Calculated properties

formula  space group  case  theory  remark  ΔE_f relative to the most stable C site (Pt-rich limit set by E_f = 0 for a native defect) [eV]  ΔE_f relative to the most stable C site (Al-rich limit set by E_f = 0 for a native defect) [eV]  formation energy relative to the most stable C site, at the midpoint of the chemical potential range [eV]
Al2Pt  Fm-3m  C_{Pt} center  PBEsol  not checked against measurements  0.00  0.00  0.00